crystal  space group  method  result  measured
SnTaNF₄  P4, #75  DFT (r2SCAN)  density 5.72 g/cm³; energy above competing phases 207 meV/atom; cohesive energy 5.11 eV/atom  -
Ba₂NbSbO₆  R3, #146  DFT (r2SCAN)  density 5.92 g/cm³; energy above competing phases 105 meV/atom; cohesive energy 5.69 eV/atom  -
SrPdN  P4₂/mmc, #131  DFT (r2SCAN)  density 6.15 g/cm³; energy above competing phases 62 meV/atom; cohesive energy 4.16 eV/atom; states at Fermi level 0.40 per eV per atom  -
K₂Li(BF₄)₃  P3̄c1, #165  r2SCAN+rVV10  density 2.40 g/cm³; energy above competing phases 33 meV/atom; cohesive energy 5.06 eV/atom  -
rhombohedral lanthanum oxide fluoride  R3̄m, #166  DFT (PBEsol)  density 6.19 g/cm³  LaOF (phase not stated): density 6.02 g/cm³
Rb₂PtH₃At₃  P31m, #157  r2SCAN+rVV10  density 5.96 g/cm³; energy above competing phases 35 meV/atom  -
SrMg₂Al₂  I4/mmm, #139  DFT (r2SCAN)  density 2.45 g/cm³; energy above competing phases 30 meV/atom; cohesive energy 2.63 eV/atom; states at Fermi level 0.51 per eV per atom  -
Na₂Pt₂B  P4/mbm, #127  DFT (r2SCAN)  density 9.29 g/cm³; energy above competing phases -61 meV/atom; cohesive energy 4.36 eV/atom; states at Fermi level 0.15 per eV per atom  -